Computed values

formula & system & functional & remark & result \\
\hline
aqueous silicon–silicon bond oxidation in the SiH2(OH)–SiH3 cluster model of Si with peracetic acid as the oxidizer & 3 extra explicit H2O, [etchant] = 1 M, multistep oxidation pathway & ωB97M-V/C-PCM//B3LYP-D4 & this method missed its lab check & relative Gibbs energy of the pre-reactive complex (25 °C, separated reactants as zero) 24.2 kJ/mol; Gibbs free energy change for forming the intermediate adduct from the separated reactants at 25 °C 81.2 kJ/mol; Gibbs free energy change from the free reactants to the second transition state (Si–O bond forms as the Si–Si and O–O bonds break) at 25 °C 91.7 kJ/mol; relative Gibbs energy of the post-reaction complex (25 °C, separated reactants as zero) -523.0 kJ/mol \\
aqueous-phase reaction of HF, aided by H3O⁺, with the silicon nitride model compound Si(NH2)2(OH)-NHSiH3 to break the Si–N bond & with 3 extra water molecules treated explicitly, 1 mol L⁻¹ preassembled etchant, via an associative pathway & ωB97M-V/SMD//B3LYP-D4 & this method missed its lab check & relative Gibbs energy of the pre-reactive complex (25 °C, separated reactants as zero) -23.1 kJ/mol; ΔG_TS1 referenced to the separate reactants (Si–F bond making and H transfer, T = 25 °C) -14.6 kJ/mol; ΔG(INT1, adduct) at 25 °C relative to separated reactants -53.3 kJ/mol; ΔG of the second intermediate vs. separated reactants (adduct, 25 °C) -110.6 kJ/mol; ΔG‡ for Si-O bond formation via TS3 measured from the separated reactants at 25 °C -85.2 kJ/mol; G_rel of the 3rd intermediate (adduct, T = 25 °C, zero at isolated reactants) -98.1 kJ/mol \\
cleavage of the Hf–O bond by HBr in water for the Hf(OH)3-OHf(OH)3 cluster model of HfO2 & via initial addition of the incoming ligand to the metal, 1 M etchant as a preformed complex, 3 added explicit waters & r2SCAN-D4/SMD//B3LYP-D4 & this method missed its lab check; includes the metal's uptake of water; the metal may hold too few waters; forms with a further bridge, which can be much lower, were left out & relative Gibbs energy of the pre-reactive complex (25 °C, separated reactants as zero) -99.7 kJ/mol; relative Gibbs energy of TS1 (Hf-Br formation, 25 °C, separated reactants taken as zero) -75.5 kJ/mol; free energy at 25 °C of the intermediate with the bond unbroken and a new non-aqua ligand on the metal centre, relative to the isolated reactants -116.4 kJ/mol; G_rel(TS2) at 25 °C (Hf–O bond rupture, isolated reactants = 0) -66.3 kJ/mol; relative Gibbs energy of the post-reaction complex (25 °C, separated reactants as zero) -82.8 kJ/mol \\
aqueous reaction in which F⁻ breaks the Ge-Ge bond of the Ge model cluster GeH2F-GeH3 & reactants plus 3 explicit H2O, etchant conc. 1 M, direct non-adduct route & LC-ωPBE-D3(BJ)/SMD//B3LYP-D4 & this method missed its lab check & relative Gibbs energy of the pre-reactive complex (25 °C, separated reactants as zero) 41.6 kJ/mol; Gibbs energy of the first transition state relative to the separated reactants (Ge-F forms, Ge-O forms and Ge-Ge breaks, 25 °C) 145.5 kJ/mol; Gibbs free energy of the intermediate (bond cleaved, new group on the central atom) relative to the separated reactants at 25 °C 139.7 kJ/mol; relative Gibbs energy of TS2 (hydrogen transfer, 25 °C, separated reactants as zero) 143.6 kJ/mol; relative Gibbs energy of the post-reaction complex (25 °C, separated reactants as zero) 19.2 kJ/mol \\
reaction in which peroxyacetic acid oxidizes the Ge–Si bond of Ge(OSiH3)3-SiH3, a molecular model of SiGe underneath its native oxide, in water & 3 extra explicit H2O, [etchant] = 1 M, multistep oxidation pathway & PBE0-D3(BJ)/SMD//B3LYP-D4 & this method missed its lab check & relative Gibbs energy of the pre-reactive complex (25 °C, separated reactants as zero) 21.5 kJ/mol; Gibbs free energy of the first intermediate (bond intact) relative to the separated reactants at 25 °C 26.7 kJ/mol; G_rel of transition state 2 (H transfer and Ge–Si bond rupture, 25 °C, zero at the isolated reactants) 30.3 kJ/mol; G(INT2) − G(separated reactants) at 25 °C (bond cleaved, no new bond in its place) -0.1 kJ/mol; Gibbs energy of the third transition state relative to the separated reactants (2 Ge-O bonds form and O-O breaks, 25 °C) 44.5 kJ/mol; relative Gibbs energy of the post-reaction complex (25 °C, separated reactants as zero) -396.6 kJ/mol \\
aqueous cleavage of the Sn-O bond of Sn(OH)3-OSi(OH)3 (a cluster model of a silicate of Sn) by water & extra explicit H2O: 3, medium: pure water, reaction: hydrolysis & PBE0-D3(BJ)/SMD//B3LYP-D4 & this method missed its lab check; includes the metal's uptake of water; the metal may hold too few waters; forms with a further bridge, which can be much lower, were left out & relative Gibbs energy of the pre-reactive complex (25 °C, separated reactants as zero) -36.3 kJ/mol; relative Gibbs energy of the post-reaction complex (25 °C, separated reactants as zero) -18.9 kJ/mol \\
aqueous Si-Si cleavage reaction between NH3 and the Si(SiH3)(OH)2-SiH3 cluster model of silicon & 3 extra explicit H2O, [etchant] = 1 M, associative pathway & LC-ωPBE-D3(BJ)/SMD//B3LYP-D4 & this method missed its lab check & relative Gibbs energy of the pre-reactive complex (25 °C, separated reactants as zero) 12.1 kJ/mol; relative Gibbs energy of TS1 (Si-N formation, 25 °C, separated reactants taken as zero) 52.4 kJ/mol; ΔG(INT1, adduct) at 25 °C relative to separated reactants 46.3 kJ/mol; ΔG_TS2 (Si-Si breaking, T = 25 °C, relative to the free reactants) 103.9 kJ/mol; relative Gibbs energy ΔG of INT2 (bond cleaved, incoming group bound to the central atom, 25 °C, separated reactants as zero) 98.8 kJ/mol; Gibbs free energy of TS3 (H transfer) relative to the separated reactants at 25 °C 99.1 kJ/mol \\
wet chemical oxidation of the Si-Sn bond in SiGeSn (cluster model SiH2(OH)-SnH3) by HO2⁻ in water & 3 extra explicit H2O, [etchant] = 1 M, multistep oxidation pathway & LC-ωPBE-D3(BJ)/SMD//B3LYP-D4 & this method missed its lab check & relative Gibbs energy of the pre-reactive complex (25 °C, separated reactants as zero) -13.2 kJ/mol; relative Gibbs energy of TS1 (Si-O formation, 25 °C, separated reactants taken as zero) 24.1 kJ/mol; ΔG(INT1, adduct) at 25 °C relative to separated reactants -0.1 kJ/mol; G_rel(TS2) at 25 °C (Si–Sn bond rupture, isolated reactants = 0) 19.7 kJ/mol; relative Gibbs energy ΔG of INT2 (bond cleaved, incoming group bound to the central atom, 25 °C, separated reactants as zero) -23.8 kJ/mol; Gibbs energy of the third transition state relative to the separated reactants (Sn-O forms and O-O breaks, 25 °C) 31.7 kJ/mol \\
the aqueous cleavage of the Ga-O bond of [Ga(OH)3-OSi(OH)3]⁻ (a cluster model of a silicate of Ga) by HF & 3 further explicit waters, etchant at 1 mol/L, a path on which the metal first binds the new group & PBE0-D3(BJ)/SMD//B3LYP-D4 & this method missed its lab check; includes the metal's uptake of water; the metal may hold too few waters; forms with a further bridge, which can be much lower, were left out & relative Gibbs energy of the pre-reactive complex (25 °C, separated reactants as zero) -13.0 kJ/mol; relative Gibbs energy of TS1 (Ga-F formation, 25 °C, separated reactants taken as zero) 18.4 kJ/mol; Gibbs free energy of the first intermediate (bond intact, new non-water ligand on the metal) relative to the separated reactants at 25 °C -27.3 kJ/mol; Gibbs energy ΔG at 25 °C of transition state 2 (2 hydrogen transfers) referenced to infinitely separated reactants 28.8 kJ/mol; relative free energy of the bond-intact second intermediate bearing a new non-aqua ligand on the metal (25 °C, sum of isolated reactants set to zero) 5.6 kJ/mol; relative Gibbs energy of the post-reaction complex (25 °C, separated reactants as zero) -14.3 kJ/mol \\
aqueous oxidation of the Si-Si bond of Si(SiH3)(PH2)(OH)-SiH3 (a cluster model of silicon with phosphorus) by HO2⁻ & 3 extra explicit H2O, [etchant] = 1 M, multistep oxidation pathway & r2SCAN-D4/SMD//B3LYP-D4 & this method missed its lab check & relative Gibbs energy of the pre-reactive complex (25 °C, separated reactants as zero) -22.2 kJ/mol; relative Gibbs energy of TS1 (Si-O formation, 25 °C, separated reactants taken as zero) 17.2 kJ/mol; Gibbs free energy change for forming the intermediate adduct from the separated reactants at 25 °C -6.9 kJ/mol; ΔG(TS2) vs. separated reactants (Si–O formation, Si–Si and O–O scission, H transfer, 25 °C) -13.6 kJ/mol; relative Gibbs energy of the post-reaction complex (25 °C, separated reactants as zero) -531.6 kJ/mol \\
the aqueous cleavage of the Si-O bond of Si(OH)2F-OSiH3 (a cluster model of SiO2) by NH3 & 3 further explicit waters, etchant at 1 mol/L, associative path & PBE0-D3(BJ)/SMD//B3LYP-D4 & this method missed its lab check & relative Gibbs energy of the pre-reactive complex (25 °C, separated reactants as zero) 5.5 kJ/mol; relative Gibbs energy of TS1 (Si-N formation, 25 °C, separated reactants taken as zero) 40.7 kJ/mol; ΔG(INT1, adduct) at 25 °C relative to separated reactants 17.1 kJ/mol; Gibbs energy at 25 °C of the second transition state, where the silicon–oxygen bond forms, referenced to infinitely separated reactants 64.6 kJ/mol; ΔG of the second intermediate vs. separated reactants (adduct, 25 °C) 63.5 kJ/mol; Gibbs free energy change at 25 °C from the separated reactants to the third transition state (3 H transfers) 91.9 kJ/mol \\
F⁻-assisted hydrolysis of the Si–N bond in the silicon nitride cluster model SiF3-NHSiH3 in aqueous solution & 3 extra explicit H2O, [etchant] = 1 M, associative pathway & ωB97M-V/SMD//B3LYP-D4 & this method missed its lab check & relative Gibbs energy of the pre-reactive complex (25 °C, separated reactants as zero) 17.3 kJ/mol; relative Gibbs energy of TS1 (Si-F formation, 25 °C, separated reactants taken as zero) 21.5 kJ/mol; ΔG(INT1, adduct) at 25 °C relative to separated reactants -33.7 kJ/mol; Gibbs energy at 25 °C of the second transition state, where the silicon–oxygen bond forms, referenced to infinitely separated reactants -6.2 kJ/mol; ΔG of the second intermediate vs. separated reactants (adduct, 25 °C) -8.3 kJ/mol; Gibbs free energy change at 25 °C from the separated reactants to the third transition state (2 H transfers) 8.1 kJ/mol \\